Simulation summary

Sc2GaP (Cmcm), +1% biaxial strain in the (001) plane / DFT-PBEsol / volume 19.0 Å³ per atom
TiNi5Al4 (P4/mmm) / DFT-PBEsol / lowest optical phonon at the zone centre (negative if imaginary) 87.89 cm⁻¹
SrAu2AgZn2 (P-3m1) / PBEsol+D3 / density of states within about 0.2 eV of the Fermi level 0.325 states/eV per atom
Ga2Al2N3Sb (P3m1), external pressure of 5 GPa / MS2 / volume 13.7 Å³ per atom
CuZrSn (P6_3mc) / DFT-HSE06 / density of states within about 0.2 eV of the Fermi level 0.334 states/eV per atom
InPtPd2 (P4/mmm) / DFT-PBEsol (remark: without LO-TO splitting) / top optical phonon 200 cm⁻¹
L11 PdAg (R-3m) / r2SCAN+rVV10 / density of states within about 0.4 eV of the Fermi level 0.463 states/eV per atom
BaSrPt2Ge6 (Amm2), -1% strain applied along the [001] axis / PET-MAD-S 1.6 (machine-learned potential) / lowest optical phonon at the zone centre (negative if imaginary) 65.61 cm⁻¹
MgCdTe2 (P-4m2), +1.2% (001) biaxial strain / LAK / energy relative to the unstrained cell 1.086 meV/atom / mean in-plane stress, positive in tension 0.429 GPa
NbMoPd (P4/nmm), -1% (001) biaxial strain / DFT-r2SCAN / density of states within about 0.2 eV of the Fermi level 0.617 states/eV per atom / energy relative to the unstrained cell 3.182 meV/atom / mean in-plane stress, positive in tension -3.307 GPa
Ag2CuSn (P2/m), lattice parameters set to Ag2CuAl values / HISS / density of states within about 0.2 eV of the Fermi level 0.232 states/eV per atom / mean Fermi velocity 11.17 10⁵ m/s
Ag2InBS4 (I-4) / sX-LDA / calculated smallest direct gap 2.179 eV